Simulation summary

Ba3SrCu2 (space group C2/m) by r2SCAN+rVV10 -> energy of formation 0.00 eV per atom
Co5NiAl6 (space group Cmmm) by DFT-r2SCAN -> energy of formation -0.56 eV per atom